We ran HSE06 on the (La_Hf + C_O) complex in monoclinic HfO2 (No. 14) (O site surrounded by 3 Hf atoms averaging 2.08 Å away, m_tot(q = +2) = 1 μB, m_tot(q = +1) = 2 μB, q = +1 not in its ground-state configuration) (remark: it has rearranged away from the named sites; one charge is never the lowest (negative U)) and found that its mass-weighted structural difference ΔQ = (Σ mi ΔR_i²)^½ between charge states +2 and +1 is 2.86 amu^½ Å and its maximum atomic displacement between charge states +2 and +1 is 0.19 Å.